Computed values

Calculations on trigonal CsMnInCl6 in P312, no. 149 with optB88-vdW (remark: doubtful) yield a hole effective mass (harmonic mean over directions) of 5.309 m0.
With hybrid DFT (HSE06), we obtain for monoclinic ZrMo3C2N2(010) in C2/m, no. 12 (film 4.4 angstroms in thickness) (remark: doubtful: it includes the strain energy of another functional's geometry) a surface energy σ of 2.76 J/m2.
Calculations on tetragonal Cs4PtO4(100) in I4/m, no. 87 (film 8.5 angstroms in thickness) with rVV10 yield a WF of 2.10 eV.
With PET-OMat-S (machine-learned potential), we obtain for substitutional lead on the aluminum site in G-phase MnAl12 (site fraction 1/24) a substitutional energy of 1.66 eV.
With PBEsol+DMFT, we obtain for tetragonal RhCoP in P4/nmm, no. 129 a largest persistent d-electron local moment in the paramagnet of 0.178 μ_B and a highest instantaneous on-site magnetic moment of the d electrons of 1.378 μ_B.
With HISS, we obtain for a (100)-oriented slab of CaCo2Si2 (ca. 10 Å thick, outermost cobalt exchanged for zinc) a calculated band-gap energy of 0.00 eV.
With rVV10, we obtain for a neutral hafnium vacancy defect in monoclinic HfBr2I2 in P2/c, no. 13 (30-atom supercell) a calculated energy of the lowest unoccupied state relative to the highest occupied state of 0.523 eV.
Calculations on substitutional copper on the vanadium site in L12 VRh3 (site fraction 1/8) with hybrid DFT (HSE06) yield a DOS within ~0.4 eV of EF of 0.509 states/eV per atom.
Calculations on an isolated sheet of rhombohedral BiSb2Te4 in R-3m, no. 166 (layer number N = 1) with DFT (LDA) (remark: doubtful) yield a DOS within ~0.2 eV of EF of 0.526 states/eV per atom.
Calculations on a neutral Cu vacancy (4-fold site) in Ba2MgCu3As4 in P-4m2 (30-atom cell, from the pure elements) with DFT (PBEsol) yield a formation energy of 0.53 eV.
With r2SCAN+D3(BJ), we obtain for monoclinic Zr2VTe6 in C2/m, no. 12 a net spin moment of 0.19 Bohr magnetons per atom.
With HSEsol, we obtain for hexagonal ZrCoC in P-62m, no. 189 a DOS within ~0.4 eV of EF of 0.213 states/eV per atom, a spin polarization P close to the Fermi level of 21.36 % and a largest on-site spin moment of 1.628 μ_B.